First-principles data

With DFT (r2SCAN), we obtain for AuBrF [Ibam] an electronic dielectric permittivity ε_el (r2SCAN meta-GGA) of 6.63.

Calculations on Cs2FeIF6 [P4/m] with r²SCAN+U yield an average volume per atom of 21.6 A^3/atom.

With r²SCAN+rVV10, we obtain for CsRbTe [F-43m] a total magnetic moment per atom of 0.00 Bohr magnetons per atom.

Calculations on A-type Eu2O3 [P-3m1] (U: 5, valence: 3) with r²SCAN+U, with Eu³⁺ and U = 5 eV yield an energy position of the topmost occupied 4f state from r²SCAN+U of -3.7 eV and a position of the lowest unoccupied 4f level (r2SCAN+U) of 2.1 eV.

With DFT (r2SCAN), we obtain for MoTcS2Br2 [Imm2] an average volume per atom of 21.1 A^3/atom.

Calculations on FeRhTe [F-43m] with DFT (r2SCAN) yield a total magnetic moment per atom of 0.00 Bohr magnetons per atom.

With DFT-PBE, we obtain for TbHfF7 [Imma] an average volume per atom of 21.5 A^3/atom.

With HSEsol, we obtain for Sr2SiSe4 [P21/c] an average volume per atom of 27.3 A^3/atom.

With DFT (r2SCAN), we obtain for Pa3Au [Cccm] an average volume per atom of 23.7 A^3/atom.

With DFT (r2SCAN), we obtain for MoFeB2 [Pnma] an average volume per atom of 9.3 A^3/atom.

With hybrid DFT (HSE06), we obtain for LaBiO2Te [I4mm] a calculated minimum direct band gap of 1.85 eV.

With DFT (r2SCAN), we obtain for orthorhombic BaSi2 [Pnma] a ρ of 3.63 g/cm3, a ΔE vs. competing phases of -30 meV/atom and a cohesive energy E_c of 4.25 eV/atom. Measurements on it find a density of 3.54 g/cm³ (orthorhombic BaSi2 type).

Calculations on TlBrO3 [R3m] with r²SCANh yield a calculated minimum direct band gap of 5.13 eV, a calculated band gap in the presence of spin-orbit coupling of 4.64 eV, a ρ of 6.22 g/cm3 and a ΔE vs. competing phases of 245 meV/atom.

With DFT-PBE, we obtain for UHgP [P6_3/mmc] an average volume per atom of 20.9 A^3/atom.

With r²SCAN+rVV10, we obtain for Tl2PtI4 [P2_1/c] a total magnetic moment per atom of 0.00 Bohr magnetons per atom.

With DFT (r2SCAN), we obtain for YOs2P2 [I4/mmm] an elastic shear modulus of 113.1 GPa and a modulus of elasticity in tension of 281 GPa.

Calculations on MoS2 [P6_3/mmc] with DFT-PBE yield a ρ of 4.00 g/cm3, a ΔE vs. competing phases of -292 meV/atom and a cohesive energy E_c of 5.04 eV/atom. Experiment gives MoS2 (hexagonal, P63/mmc) a density of 5060 kg/m³ (298 K). Experiment gives MoS2 (molybdenite-2H, P63/mmc) a cohesive energy of 1488.1 kJ/mol (298 K, enthalpy of atomisation from thermochemical data).

Calculations on GaAl3N4 [Pmn2_1] with Slack's formula on r²SCAN's elastic constants yield a phonon thermal conductivity at T = 300 K (Slack model) of 26.5 W/mK.

Calculations on CdSb2O6 [P-31m] with r²SCAN+rVV10 yield a total magnetic moment per atom of 0.00 Bohr magnetons per atom.

Calculations on LiEuAlF6 [F-43m] with r²SCAN+rVV10 yield a ΔE_f of -3.82 eV/atom.

Calculations on KSiBO4 [P6_3] with DFT (r2SCAN) yield an electronic dielectric permittivity ε_el (r2SCAN meta-GGA) of 2.54.

With optB86b-vdW, we obtain for Au4P2S6 [P-1] a total magnetic moment per atom of 0.00 Bohr magnetons per atom.

With DFT (r2SCAN), we obtain for MgZnTi2O6 [P-1] a ρ of 4.55 g/cm3, a ΔE vs. competing phases of 3 meV/atom and a cohesive energy E_c of 5.91 eV/atom.

Calculations on Ba4Mg2Ta2O11 [I4/mmm] (NSP calculation) with DFT (r2SCAN) yield a ρ of 6.96 g/cm3 and a cohesive energy E_c of 6.26 eV/atom.

Calculations on NaBr2 [C2/m] with DFT (r2SCAN) yield an average volume per atom of 30.4 A^3/atom.

With G₀W₀@r²SCAN, before the exciton, we obtain for LiAlSeBr2 [C222_1] a calculated G0W0 band gap without excitonic effects of 6.08 eV.

Calculations on cotunnite-type BaI2 with DFT-PBEsol yield a band gap temperature coefficient near 300 K at fixed lattice of -1.370 meV/K, a clamped-ion dielectric permittivity within GGA-PBEsol of 4.5, a static dielectric permittivity ε_s from the PBEsol functional of 13.7 and an average energy of the IR-active phonons calculated with PBEsol of 11 meV.

With r²SCAN+U, we obtain for Sr2Co2O5 [Amm2] a calculated E_gap of 0.26 eV.

Calculations on TlAcTe2 [Fm-3m] with optB88-vdW yield a ρ of 8.47 g/cm3.

With hybrid DFT (HSE06), we obtain for CsTl4I5 [P4/mmm] a calculated minimum direct band gap of 2.78 eV.

With DFT (r2SCAN), we obtain for MnRh2Zn [Fm-3m] a ρ of 10.01 g/cm3, a ΔE vs. competing phases of -34 meV/atom, a cohesive energy E_c of 4.36 eV/atom and a DOS at E_F of 0.60 per eV per atom.

Calculations on AgCo2Cl6 [C2/m] with r²SCAN+U yield an average volume per atom of 23.3 A^3/atom.